Computed values

Compound & Symmetry & Functional & Volume [Å³/atom] \\
\hline
SnHfSi$_2$CGe$_3$ & Cm & BEEF-vdW & 20.8 \\